{"formula": "Ga3As2PO12", "sg": "C2", "xc": "r2SCAN", "remark": "doubtful: two programs disagree under PBEsol", "average nearest-neighbor distance ⟨d_NN⟩ [Å]": 1.665, "avg. distance from As to its 4 NNs [Å]": 1.683}
{"formula": "ordered PbS0.5Se0.5(010) slab", "sg": "C2/m", "case": "10.5 Å thick film", "xc": "LDA", "average nearest-neighbor distance ⟨d_NN⟩ [Å]": 2.844, "z_max − z_min of the slab's atomic positions [Å]": 8.396, "shortest interatomic distance [Å]": 2.760}